| Crystal | Space group | System | Theory | Remark | Result |
|---|---|---|---|---|---|
| AlB2-type TiB2 | P6/mmm | dilute Sb solute | DFT (r2SCAN) | it replaces Ti | dissolution enthalpy under solute-saturated conditions 6.18 eV; volume change ΔV 7.9 Å³ per solute atom |
| tetragonal Ba4HfAs4 | P42/nmc, tetragonal | (110)-oriented surface, 2 Ba termination above 2 As | r2SCAN+rVV10 | - | isotropic part of the surface stress tensor (positive for tension) 0.6 N/m |
| wurtzite BeO | P63mc | interstitial Cu | hybrid DFT (HSE06) | further charges may be stable | ZPL energy for electron capture by the +2 charge state 6.67 eV; reorganization energy for electron capture by the q = +2 defect 1.01 eV; ⟨ħω⟩ (e⁻ capture, initial q = +2) 127 meV; classical nonradiative multiphonon (NMP) barrier for electron capture in charge state +2 7.95 eV; photoluminescence peak energy for radiative recombination of a conduction-band electron with the defect in charge state +2 5.66 eV; luminescence band width at 300 K for capture of an electron by the defect with charge +2 0.85 eV |
| rhombohedral Cs2LiAl3F12 | R-3m, rhombohedral | Al_Li center, at the defect's most favorable μ limit | r2SCAN with HSE06 band edges | further charges may be stable | defect formation energy of the +2 charge state for EF at the valence band edge -12.99 eV; defect formation energy of the +1 charge state for EF at the valence band edge -4.28 eV; defect formation energy of the 0 charge state for EF at the valence band edge 3.54 eV |
| tetragonal FeNiRh4Al2 | P4/mmm, tetragonal | (001)-oriented surface, 2 Rh termination above FeAl | DFT (r2SCAN) | - | E_vac − EF 4.3 eV |
| B-type scandium oxide | - | Zn_Sc center, 4i site, fractional coordinates 0.47, 0, 0.18, growth regime where this defect forms most readily | r2SCAN with HSE06 band edges | further charges may be stable | defect formation enthalpy with the Fermi energy at midgap 0.11 eV |
| tetragonal Ag2GaBSe4 | I-4, tetragonal | (101)-oriented surface, Ag termination above Se, from the bulk band edges | DFT (r2SCAN) | - | VBM depth below vacuum 5.3 eV |
| tetragonal ordered Mg0.5Zn0.5Te | P-4m2, tetragonal | Te_Zn center | r2SCAN+rVV10 with HSE06 band edges | further charges may be stable | double donor level (+/2+) above Ev 0.24 eV; double donor level (+/2+) below Ec 2.30 eV; donor level (0/+) above Ev 0.66 eV; donor ionization energy (0/+) 1.88 eV; transition level (2-/0) above Ev 1.55 eV; transition level (2-/0) below Ec 0.99 eV |